We ran HSE on a sheet of Y3I2Cl and found that its calculated band-gap energy is 0.00 eV. We ran GGA-PBE on the neutral O vacancy (next to 2 Sb) in K3O9Sb2Ta in P-3m1 (30-atom cell, from the pure elements) (remark: doubtful: it includes the strain energy of another functional's geometry) and found that its E_f is 2.27 eV. We ran GGA-PBE on C2InSbTi4 in P-6m2 and found that its density of states N(E) averaged over approximately E_F ± 0.2 eV is 0.438 states/eV per atom. We ran MACE-MPA-0 (machine-learned potential) on the (100) CoNiSi4 surface in Pmmn (7.5 Å film) and found that its surface energy per unit area is 1.40 J m-2. When CdCu2Se4Si in I-4 is calculated with GGA-PBEsol, the calculated widest DOS gap near the Fermi level E_F is 0.426 eV and the calculated energy gap between occupied and unoccupied states is 0.426 eV. When GeSiTi2 in Pmn2_1 is calculated with BLYP, the density of states N(E) averaged over approximately E_F ± 0.2 eV is 0.367 states/eV per atom. When MoNbP3Ta in Amm2 is calculated with GGA-PBE, the density of states N(E) averaged over approximately E_F ± 0.4 eV is 0.362 states/eV per atom. We ran GGA-PBE on CsH6KO6Sn in R3 and found that its transverse sound velocity v_t of the polycrystalline aggregate is 1.351 km/s and its Debye temperature derived from elastic moduli is 196.8 K.